formula	space group	case	theory	remark	result
TaRh2Ga	I4/mmm	-	HSE06	-	elastic constant C33 416.4 GPa; elastic constant C44 98.32 GPa; Poisson's ratio (Hill average) 0.322; longitudinal speed of sound in a polycrystal 5.428 km/s; transverse speed of sound in a polycrystal 2.784 km/s; elastic Debye temperature 380.1 K
tetragonal Ti2Pt	I4/mmm	-	EAM (force field)	-	shear modulus (Hill average) 29.05 GPa; Young's modulus (Hill average) 81.80 GPa; elastic constant C11 154.7 GPa; elastic constant C12 139.2 GPa; elastic constant C13 149.0 GPa; elastic constant C33 158.1 GPa
orthorhombic TiRuC	Pmn21	-	WC	-	density of states within about 0.2 eV of the Fermi level 0.505 states/eV per atom
cubic SnP2	Pa-3	-	LAK	-	density of states within about 0.4 eV of the Fermi level 0.126 states/eV per atom
Cu2CdSnS2Te2	Fmm2	-	PBEsol	-	volume 24.8 Å³/atom
monoclinic ZrMoSn2S8	C2/m	-	r²SCAN	-	density of states within about 0.4 eV of the Fermi level 0.432 states/eV per atom
InAl2GaBAs5	Cm	+2% biaxial strain in the (001) plane	r²SCAN	-	lowest optical phonon at the zone centre (negative if imaginary) 58.83 cm⁻¹
tetragonal LaPdGeO	P4/nmm	-	rev-vdW-DF2	-	energy of formation -1.59 eV/atom
hexagonal TiAu2Ga	P63/mmc	-	PBEsol	without LO-TO splitting	top optical phonon 226 cm-1
tetragonal BaAuSn3	I4mm	-	HSE06	-	density of states within about 0.4 eV of the Fermi level 0.238 states/eV per atom
rhombohedral ordered Mg0.5Cd0.25Zn0.25Se	R3m	-	B1WC	-	theoretical smallest direct gap 2.204 eV
hexagonal LaCu3Al2	P6/mmm	-	rev-vdW-DF2	-	volume 17.3 Å³/atom
orthorhombic In4NAs3	Pmm2	-	r2SCAN+D3(BJ)-ATM	-	energy of formation -0.20 eV/atom
Al2AsSb	P-4m2	-0.5% uniaxial strain along [110]	PBEsol+D3(BJ)	-	energy relative to the unstrained cell 0.131 meV/atom; uniaxial stress, positive in tension -0.301 GPa
orthorhombic CsRbSbF5	Amm2	-0.8% (100) biaxial strain	PBEsol	-	lowest optical phonon at the zone centre (negative if imaginary) 24.70 cm⁻¹; mean electronic relative permittivity 2.481; long-wavelength refractive index (mean over directions) 1.575
chalcopyrite ZnGeSb2	I-42d	-3% biaxial strain in the (001) plane	r²SCAN	-	lowest optical phonon at the zone centre (negative if imaginary) 51.84 cm⁻¹
orthorhombic Na2PbI4	Cmmm	-2.4% (001) biaxial strain	PBEsol	-	volume 36.4 Å³/atom
trigonal Sc3Zn2Ga	P-3m1	-1.6% (0001) biaxial strain	HSE06	without LO-TO splitting	top optical phonon 251 cm-1
orthorhombic In2GeSTe2	Fmm2	-	HSE06	-	volume 26.6 Å³/atom
tetragonal CuGa3P2Se2	P-4m2	-	r²SCAN	without LO-TO splitting	top optical phonon 373 cm-1
tetragonal Ba2HfS2Te2	I4/mmm	-	HSE06	doubtful: it includes the strain energy of another functional's geometry	energy of formation -1.94 eV/atom
tetragonal BaMgZn	P4/nmm	-	r²SCAN	-	resistivity from phonons at 300 K (in the basal plane) 20.39 μΩ cm; electron-phonon coupling constant λ 0.422; electrons' mean free path at 300 K 6.019 nm
ZrSc3Fe2Pd2	I4mm	-	r²SCAN	-	density 6.919 g/cm³; mean distance to the nearest neighbour 2.729 Å; lattice constant a 4.478 Å; lattice constant c 13.18 Å; mean distance from Zr to its 13 nearest neighbours 2.918 Å; mean distance from Sc to its 13 nearest neighbours 2.921 Å
Al2HfO5	C2/c	-	HSE06	-	theoretical band gap 5.74 eV